Computed values

Formula, Symmetry, Method, Volume [Å³/atom]
Hf3NbN, "Pm-3m, No. 221", DFT-PBEsol, 17